Computed values

Task: estimate the r2SCAN on r2SCAN+rVV10 geometries result for a Ru atom (in a molecule with no bond to the surface; bonded to 10 C) of intact adsorbed Ru(EtCp)2 on Ru(0001), with a full layer of H in fcc hollows (coverage 0.99 per nm²).
Answer: ground-state q$_{Bader}$(Ru) 0.62 e